Calculated properties

Bi(Sn) (site 2 of 2) in MgSn3 [I4/mmm, No. 139] (1/24 substitution) was studied in AM05, where its mean density of states in a window of roughly ±0.4 eV centred on EF equals 0.500 states/eV per atom.
CrB-type LaGa(100) [Cmcm, No. 63] (d_slab = 6.7 Å) was studied in HSE06 hybrid DFT, where its mean density of states in a window of roughly ±0.2 eV centred on EF equals 1.073 states/eV per atom.
Within optB88-vdW, H(i)^{0} in Ca4HfNb3N8 [R-3m, No. 166] (32-site supercell, all Δμ = 0 relative to the elemental phases) (remark: doubtful: it includes the strain energy of another functional's geometry) is found to have a defect formation energy of 1.22 eV.
Within r2SCAN+D3(BJ), a two-dimensional (2D) nanosheet of SbSe2 [C2/m, No. 12] (2L) is found to have a VBM depth below vacuum of 5.03 eV.
In(Zn) in ZnN6 [P1, No. 1] (1/4 substitution) was studied in vdW-DF-cx, where its theoretical largest eigenvalue gap in the neighborhood of the Fermi level equals 1.484 eV and its theoretical energy separation between the highest filled and lowest empty states equals 0.451 eV.
Within GGA-PBEsol, Zr3SnN [Cmcm] is found to have a min. optical phonon freq. at Γ (imag. as negative) of 99.94 cm⁻¹.
A two-dimensional (2D) nanosheet of ordered Hf0.75Ti0.25SSe was studied in r2SCAN meta-GGA, where its unit-cell parameter a equals 3.669 Å, its unit-cell edge length b equals 12.66 Å and its distance between the outermost atomic planes equals 3.178 Å.
Within MACE-MPA-0 (machine-learned potential), LaAc [P4/mmm, No. 123] (remark: doubtful: the cell and its end members may not have kept one structure) is found to have a mixing energy relative to Ac and La in the Fm-3m structure of 7.195 meV atom⁻¹.
Within DFT-LDA, Sn(Ga) (site 2 of 2) in TiAl3-type HfGa3 (1/27 substitution) (remark: doubtful: it includes the strain energy of another functional's geometry) is found to have a ΔE_sub of 0.25 eV.
A two-dimensional (2D) nanosheet of ordered ZrS1.5Se0.5 was studied in r2SCAN meta-GGA, where its E_vac − E_CBM equals 5.25 eV.
Pt4Ni3Sn [I4/mmm, No. 139] was studied in AM05, where its theoretical Eg equals 0.00 eV.
V(Pd)^{0} in Pt3Pd3GeSi2 [P3, No. 143] (27-site supercell, all Δμ = 0 relative to the elemental phases) was studied in r2SCAN+SOC (remark: doubtful: it includes the strain energy of another functional's geometry), where its defect formation energy equals 1.05 eV.
A neutral Cu interstitial in Cs2NaVO4 [P21/m] (32-atom cell) was studied in DFT-LDA, where its M_tot per cell equals 1 μB and its largest local spin magnetic moment μ_spin equals 0.370 μB.
MgHg2MnTe4 [P-4m2, No. 115] was studied in GGA-PBEsol, where its average volume per atom equals 33.0 A^3/atom.
Within r2SCAN meta-GGA, the (010) surface of MnFe4Ni [Amm2] (4.2 Å film) (remark: doubtful) is found to have a surface energy of 2.26 J/m².
Within HISS, a (11-20) film of SrBiO3 (about 12 Å thick (on the ordered crystal's own axes), with Se for the outermost O) is found to have a VBM depth below vacuum of 6.86 eV.
Within HSE06 hybrid DFT, Ge(Te) in NiAs-type magnesium telluride [P63/mmc, No. 194] (1/24 substitution) is found to have a unit-cell parameter a of 4.174 Å, a lattice constant c of 6.887 Å, a mean distance between the dopant and its 6 nearest neighbours of 2.901 Å and a change in average atomic volume of -0.428 %.
V(Au)^{0} (site 4 of 4) in Au4AgCu2Sn5 [P3m1, No. 156] (supercell size: 36 atoms) was studied in optPBE-vdW, where its mean density of states in a window of roughly ±0.4 eV centred on EF equals 0.396 states/eV per atom.
Within HSEsol, Sc2Mo2Cr7Co [Pm] (far pair) is found to have a mean density of states in a window of roughly ±0.4 eV centred on EF of 0.627 states/eV per atom.
Within HSE06 hybrid DFT, Sn(i)^{0} in Ca2MgPt4Sn3 [P-4m2, No. 115] (30-site supercell, all Δμ = 0 relative to the elemental phases) (remark: doubtful: it includes the strain energy of another functional's geometry) is found to have a defect formation energy of 2.31 eV.
Within DFT-LDA, Sb(Sn) in ordered Mg0.5Cd1.5SnO4 [Imm2, No. 44] (1/4 substitution) is found to have a theoretical largest eigenvalue gap in the neighborhood of the Fermi level of 0.448 eV and a theoretical energy separation between the highest filled and lowest empty states of 0.000 eV.
Within rev-vdW-DF2, Ru(Rh)^{0} in RuRh2Ga3 [P4/mmm, No. 123] (24-site supercell, all Δμ = 0 relative to the elemental phases) (remark: doubtful: it includes the strain energy of another functional's geometry) is found to have a defect formation energy of 0.75 eV.
The (100) surface of NaAcPb2S4 [I4/mmm] (8.9 Å film) was studied in HSEsol, where its theoretical Eg equals 1.70 eV.
InSiO3 [P-31m] was studied in GGA-PBEsol, where its min. optical phonon freq. at Γ (imag. as negative) equals 129.2 cm⁻¹.